DFT results

Crystal & Symmetry & Case & Theory & Remark & Result & experiment \\
\hline
Ba15BiCu8W8O48 & P1 & - & r2SCAN+U & the magnetic order is undecided & largest atomic moment 0.69 μB; magnetisation 0.08 T; size of the spin polarisation at Fermi level 100 %; lead of parallel spins over the best other order 0.0 meV per magnetic atom & - \\
cobalt aluminate (CoAl2O4) & P4122 & - & r2SCAN+U+rVV10 & - & formation energy -2.8 eV per atom & CoAl2O4 (Fd-3m): formation enthalpy = -1947 kJ/mol (298 K) \\
SnTaO3 & Fd-3m & - & r2SCAN & - & density 7.85 g/cm³; energy above competing phases 160 meV/atom; cohesive energy 6.26 eV/atom; states at Fermi level 0.16 per eV per atom & - \\
Ti2V2Mn3Co & R-3m & - & r2SCAN & - & volume 14 Å³ per atom & - \\
RbPd2As2 & C2/m & - & r2SCAN & - & volume 25 Å³ per atom & - \\
CsAc2CuTeSe3 & Cmcm & - & r2SCAN+rVV10 & - & volume 34 Å³ per atom & - \\
RbSrBO3 & P213 & - & r2SCAN & - & bulk modulus 35 GPa & - \\
Cu2CdSiS4 & Pnma & - & HSE06 & - & computed least direct gap 2.17 eV & Cu2CdSiS4 (orthorhombic, Pmn21): band gap = 2.45 eV \\
NiTi(PO4)2 & R3 & - & r2SCAN+U & - & shear modulus 64 GPa; Young's modulus 166 GPa & - \\
BaPt2Sn & P63/mmc & (11-24) surface plane & r2SCAN & - & work function 3.5 eV & - \\
CsTa2W7Si18C2N34 & Amm2 & - & r2SCAN & - & density 5.36 g/cm³; energy above competing phases 59 meV/atom; cohesive energy 6.28 eV/atom; states at Fermi level 0.11 per eV per atom & - \\
Sn2(AsO4)(PO4)(OH)2·2H2O & P1 & - & DD-r2SCANH with spin-orbit coupling & - & excess of the least direct gap over the band gap by DD-r2SCANH 0.01 eV & - \\
Zr3Nb2Ga3C & P63/mcm & (10-10) surface plane & r2SCAN & - & work function 4.9 eV & - \\
Al2GeSe & R-3m & (0001) surface plane & r2SCAN & - & surface energy 0.0 J/m² & - \\
Zr3Ni & I-42m & - & r2SCAN & - & volume 20 Å³ per atom & - \\
TlCeSe2 & R-3m & - & r2SCAN & - & shear modulus 21 GPa; Young's modulus 53 GPa & - \\
Mg4Ge2Te3 & P63/mmc & - & r2SCAN+rVV10 & - & density 4.82 g/cm³; energy above competing phases 127 meV/atom; cohesive energy 3.16 eV/atom; states at Fermi level 0.19 per eV per atom & - \\
Pd3Zn23 & Pm & - & RPBE & relaxed again to a volume 9% larger than its try's & adsorption energy of H by RPBE 0.29 eV & - \\
Zn5S3F4 & P-4m2 & - & r2SCAN & - & electronic permittivity by r2SCAN 3.90 & - \\
Nd3TaN4 & C2/c & - & r2SCAN & 4f moments left out & net magnetic moment 0.0 μB per atom & - \\
Ag5Hf2F13 & P-1 & - & r2SCAN+rVV10 & - & shear modulus 21 GPa; Young's modulus 57 GPa & - \\
CaHfO3 & R-3 & - & LDA & - & net magnetic moment 0.0 μB per atom & - \\
NbPt3 & Pmmn & - & HSE06 & - & computed band gap 0.0 eV & - \\
TiVC2 & I41/amd & (001) surface plane & r2SCAN & - & work function 4.1 eV & - \\
TiTa2W3Re4 & R-3m & - & r2SCAN & - & density 18.00 g/cm³; energy above competing phases 42 meV/atom; cohesive energy 7.79 eV/atom; states at Fermi level 0.35 per eV per atom & - \\
Re3TcC2 & P-3m1 & - & r2SCAN & - & density 16.44 g/cm³; energy above competing phases -3 meV/atom; cohesive energy 7.44 eV/atom; states at Fermi level 0.24 per eV per atom & - \\
SrMgSi2O6 & C2/c & - & HSE06 & - & computed band gap 6.9 eV & - \\
GdSn22SbO48 & Cmm2 & - & r2SCAN & the magnetic order is undecided & net magnetic moment 0.1 μB per atom & - \\
Sr3Hf2O7 & Ccce & (010) surface plane & r2SCAN+rVV10 & the crystal distorts in a learned potential & semilocal electron affinity -0.42 eV; semilocal ionisation energy 4.38 eV & - \\
Li4Ca3Ge2N6 & C2/m & - & r2SCAN & - & formation energy -0.8 eV per atom & - \\
Ca4LaAsTe4 & I4/m & - & HSE06 & - & computed least direct gap 1.65 eV; computed band gap with spin-orbit coupling 1.28 eV & - \\
Cd2(C4H3O2N2)2(C2O4)·2H2O & P21/c & - & r2SCAN+rVV10 & - & net magnetic moment 0.0 μB per atom & - \\